Computed values

K2Li2ThO4 (potassium lithium thorium oxide) [C2/m, monoclinic], -2.25% biaxial strain parallel to (001), zero out-of-plane strain by HSE06 hybrid DFT -> theoretical band gap 4.74 eV
langasite-type Ca3Ga3Si2NbO14 by r2SCAN meta-GGA -> mean electronic relative permittivity 3.357, long-wavelength refractive index (mean over directions) 1.832, birefringence (extraordinary less ordinary index) 0.086
HfSeH2 [R3m, rhombohedral], -0.75% isotropic strain within the (0001) plane by DD-r2SCANH -> theoretical band gap 1.09 eV
MgMoN2 [P63/mmc], +1% biaxial strain in the (0001) plane by GGA-PBEsol -> energy relative to the unstrained cell 3.752 meV/atom, mean in-plane stress, positive in tension 6.727 GPa
CaBiPO6 [P312, trigonal] by GGA-PBEsol -> lowest optical phonon at the zone centre (negative if imaginary) 108.7 cm⁻¹, mean electronic relative permittivity 4.509, long-wavelength refractive index (mean over directions) 2.123, birefringence (extraordinary less ordinary index) -0.455
Ti3Ru2PtFe3Al3 [Imm2, orthorhombic] by HSE06 hybrid DFT -> density of states within about 0.4 eV of the Fermi level 0.476 states/eV per atom
LaYSc2Ge2O10 [C2] by GGA-PBEsol -> mean electronic relative permittivity 4.188, long-wavelength refractive index (mean over directions) 2.046
NaTbO2 (sodium terbium oxide) [I4_1/amd, tetragonal], -1% isotropic strain within the (001) plane by PBEsol+SOC -> largest spin moment on one atom 5.739 μB, largest orbital moment on one atom, in size 1.308 μB